DFT results

At the r2SCAN+rVV10 level, a Mo atom (in a molecule with no bond to the surface; bonded to 4 N) of intact adsorbed Mo(NtBu)2(NMe2)2 on α-cristobalite SiO2 (101) with a trimethylsiloxy grafting density of 2.4 nm⁻² and a surface OH density of 2.4 nm⁻² (coverage 0.61 per nm²) (remark: one of several forms of this termination) shows a distance from Mo to its nearest bonded N neighbour of 1.76 angstrom, a longest Mo–N bond length of 1.97 angstrom and a height above the topmost non-hydrogen atom of the adsorbate-free surface of 1.8 angstrom.